Formula	Symmetry	Functional	Mean density of states in a window of roughly ±0.2 eV centred on E_F [states/eV per atom]	⟨v_F⟩ [10⁵ m/s]
TaC	F-43m	r2SCAN meta-GGA	0.320	7.589